Crystal & Functional & Remark & Shortest bond from adsorbate Hf to surface N [Å] & Shortest bond from adsorbate Hf to surface Hf [Å] & Shortest bond from adsorbate N to surface Hf [Å] & Longest Hf-N bond length within the adsorbate [Å] & Longest C-N bond length within the adsorbate [Å] & Longest Hf-C bond length within the adsorbate [Å] \\
\hline
Hf(C₅H₅)(N(CH$_3$)$_2$)3 adsorbed on the HfN(100) slab with both Hf and N in its terminating layer & rev-vdW-DF2 & some starts fell apart, so it may be short-lived & 2.40 & 3.27 & 2.29 & 2.41 & 1.48 & 2.63 \\